Computed values

Calculations on cubic Ni3PdCu2Sn2 (space group Pn-3m, cubic) with r2SCAN meta-GGA yield a density of 9.804 g/cm³, a mean distance to the nearest neighbour of 2.611 Å, a lattice constant a of 6.029 Å, a mean distance from Ni to its 8 nearest neighbours of 2.611 Å and a mean distance from Pd to its 8 nearest neighbours of 2.611 Å.

With r2SCAN meta-GGA, we obtain for Mn2Fe4PdPtCo4 (space group C2/m) a density of 9.487 g/cm³, a mean distance to the nearest neighbour of 2.464 Å, a lattice constant a of 8.279 Å, a lattice constant b of 5.949 Å, a lattice constant c of 6.523 Å and a β of the conventional cell of 108.5 °.